First-principles data

Task: estimate the DFT (PBEsol) result for monoclinic BaHfAsPO<sub>8</sub> (Cm) (biaxially strained by +1.6% in the (100) plane) (remark: doubtful).
Answer: directional harmonic mean hole mass ⟨1/m<sub>h</sub>*⟩⁻¹ 3.751 m_e

Q: What does SCAN give for monoclinic Sc<sub>2</sub>AlNbO<sub>7</sub> (C2/m) (ordered C2/m structure with 100% unlike-atom pairs) (remark: doubtful)?
A: The directional harmonic mean hole mass ⟨1/m<sub>h</sub>*⟩⁻¹ is 4.184 m_e.

Q: What does rev-vdW-DF2 give for monoclinic Au<sub>2</sub>SiO<sub>3</sub> (P2<sub>1</sub>/m) (remark: doubtful)?
A: The directional harmonic mean hole mass ⟨1/m<sub>h</sub>*⟩⁻¹ is 1.499 m_e.

Task: estimate the DFT-LDA result for monoclinic C<sub>3</sub>H<sub>3</sub>BrN<sub>2</sub>Se<sub>3</sub> (P2<sub>1</sub>/m).
Answer: directional harmonic mean hole mass ⟨1/m<sub>h</sub>*⟩⁻¹ 1.237 m_e

Task: estimate the r2SCAN+D3(BJ) result for C6Cl4O2 (P21/c) (-1.5% biaxial strain in the (001) plane).
Answer: directional harmonic mean hole mass ⟨1/m<sub>h</sub>*⟩⁻¹ 2.403 m_e

Q: What does WC give for La2AlLuO6 (Pm) (+1% uniaxial strain along [001]) (remark: doubtful)?
A: The directional harmonic mean hole mass ⟨1/m<sub>h</sub>*⟩⁻¹ is 1.984 m_e.

Q: What does PBEsol+D3 give for triclinic C<sub>10</sub>H<sub>7</sub>F<sub>2</sub>N<sub>3</sub>O (P-1) (at a pressure of 2 GPa) (remark: doubtful)?
A: The directional harmonic mean hole mass ⟨1/m<sub>h</sub>*⟩⁻¹ is 1.983 m_e.

Q: What does DFT (PBEsol) give for rhombohedral Cu<sub>3</sub>NbSe<sub>3</sub>Te (R3m)?
A: The directional harmonic mean hole mass ⟨1/m<sub>h</sub>*⟩⁻¹ is 0.484 m_e, the G<sub>H</sub> is 25.21 GPa, the modulus of elasticity (Hill average) is 62.43 GPa, the elastic tensor component C<sub>11</sub> is 68.94 GPa and the elastic tensor component C<sub>12</sub> is 20.32 GPa.

Q: What does rMGGAC give for monoclinic C<sub>5</sub>FeS<sub>5</sub> (C2/c)?
A: The directional harmonic mean hole mass ⟨1/m<sub>h</sub>*⟩⁻¹ is 2.277 m_e.

Q: What does optB86b-vdW give for triclinic C<sub>6</sub>H<sub>14</sub>N<sub>2</sub>O<sub>10</sub> (P-1) (remark: doubtful)?
A: The directional harmonic mean hole mass ⟨1/m<sub>h</sub>*⟩⁻¹ is 2.929 m_e.

Q: What does r2SCAN+D3(BJ)-ATM give for orthorhombic C<sub>6</sub>H<sub>6</sub>N<sub>2</sub>O<sub>2</sub> (Pna2<sub>1</sub>) (at a pressure of 2 GPa) (remark: doubtful)?
A: The directional harmonic mean hole mass ⟨1/m<sub>h</sub>*⟩⁻¹ is 4.704 m_e.

Task: estimate the r2SCAN+rVV10 result for monoclinic PbHg<sub>2</sub>S<sub>2</sub>Se (C2) (in the CdHg<sub>2</sub>S<sub>2</sub>Se lattice).
Answer: directional harmonic mean hole mass ⟨1/m<sub>h</sub>*⟩⁻¹ 0.447 m_e

Task: estimate the HISS result for triclinic C<sub>32</sub>H<sub>30</sub>O<sub>8</sub>S<sub>2</sub> (P-1) (remark: doubtful: the k-points may have missed a band edge, or a crossing of bands).
Answer: directional harmonic mean hole mass ⟨1/m<sub>h</sub>*⟩⁻¹ 5.580 m_e

Task: estimate the hybrid DFT (HSE06) result for orthorhombic PbHg<sub>4</sub>S<sub>3</sub>Se<sub>2</sub> (Imm2) (remark: doubtful).
Answer: directional harmonic mean hole mass ⟨1/m<sub>h</sub>*⟩⁻¹ 0.237 m_e

Q: What does DFT (PBEsol) give for Be2SnGePAs3 (P1)?
A: The directional harmonic mean hole mass ⟨1/m<sub>h</sub>*⟩⁻¹ is 0.195 m_e.

Q: What does mBJ give for monoclinic Ag<sub>2</sub>HgSnSe<sub>2</sub>Te<sub>2</sub> (C2) (remark: doubtful: the gap is so narrow that the bands may be inverted)?
A: The directional harmonic mean hole mass ⟨1/m<sub>h</sub>*⟩⁻¹ is 0.178 m_e.

Q: What does rSCAN give for rhombohedral ordered Hf<sub>0.75</sub>Ti<sub>0.25</sub>O<sub>2</sub> (R-3m)?
A: The directional harmonic mean hole mass ⟨1/m<sub>h</sub>*⟩⁻¹ is 0.750 m_e.

Task: estimate the DFT (PBEsol) result for hexagonal CsRbNaAs (P6<sub>3</sub>mc) (at a pressure of 2 GPa) (remark: doubtful: two programs disagree under PBEsol).
Answer: directional harmonic mean hole mass ⟨1/m<sub>h</sub>*⟩⁻¹ 3.077 m_e

Q: What does DFT (PBEsol) give for rhombohedral Rb<sub>3</sub>TaSeTe<sub>3</sub> (R3m)?
A: The directional harmonic mean hole mass ⟨1/m<sub>h</sub>*⟩⁻¹ is 0.810 m_e, the elastic tensor component C<sub>11</sub> is 16.13 GPa, the elastic tensor component C<sub>12</sub> is 9.98 GPa, the elastic tensor component C<sub>13</sub> is 8.99 GPa and the elastic tensor component C<sub>33</sub> is 23.91 GPa.

Task: estimate the HSE06+D3 result for triclinic C<sub>9</sub>H<sub>6</sub>FNO<sub>3</sub>S (P-1) (remark: doubtful).
Answer: directional harmonic mean hole mass ⟨1/m<sub>h</sub>*⟩⁻¹ 3.784 m_e

Q: What does r2SCAN+D3(BJ) give for triclinic C<sub>18</sub>H<sub>16</sub>Cl<sub>2</sub>N<sub>4</sub>Pd (P-1) (at a pressure of 1 GPa) (remark: doubtful)?
A: The directional harmonic mean hole mass ⟨1/m<sub>h</sub>*⟩⁻¹ is 5.455 m_e.

Q: What does DFT (PBEsol) give for orthorhombic LaZrNO<sub>2</sub> (Pmma) (remark: doubtful)?
A: The directional harmonic mean hole mass ⟨1/m<sub>h</sub>*⟩⁻¹ is 0.599 m_e.

Q: What does DFT (r2SCAN) give for trigonal Sr<sub>3</sub>In<sub>3</sub>Ge<sub>2</sub>TaO<sub>14</sub> (P321) (remark: doubtful)?
A: The directional harmonic mean hole mass ⟨1/m<sub>h</sub>*⟩⁻¹ is 4.536 m_e.

Q: What does DFT-LDA give for a free-standing 2D crystal of PbI<sub>2</sub> (-0.5% in-plane biaxial strain)?
A: The directional harmonic mean hole mass ⟨1/m<sub>h</sub>*⟩⁻¹ is 0.907 m_e.